Ti2C (Fd-3m), (100) surface
functional: r²SCAN
adsorption energy of F by r2SCAN: -2.644 eV